With DFT-PBEsol, we obtain for a silver atom occupying a zinc lattice site (AgZn) (next to 4 S) in Zn₂SSe (P-4m2) (1 in 16) a unit-cell edge length a of 3.885 Å, a cell parameter along the c axis of 11.09 Å, an average of the 4 shortest interatomic distances from the doping site of 2.463 Å and a relative change in volume per atom of 0.759 %.

Calculations on an indium atom occupying a silicon lattice site (InSi) in Al₂SrSi₂ (P-3m1) (1 in 12) with DFT-r2SCAN (remark: doubtful: it includes the strain energy of another functional's geometry) yield a substitutional energy of 1.05 eV.